Calculations on HfO2: monoclinic HfO2 with 1 C and 1 F added, and 3 O removed, in charge state −1, structure b04db1 with DFT-r2SCAN yield an energy from the start of -0.71 eV.
With PBEsol, we obtain for Si: silicon with 1 Pd and 2 H added, and 1 Si removed, in charge state −1, structure 264002 an energy from the start of -1.94 eV.
With PBEsol, we obtain for SiC: 4H-SiC with 3 C added and 1 Si removed, structure 52ce0e an energy from the start of -2.59 eV.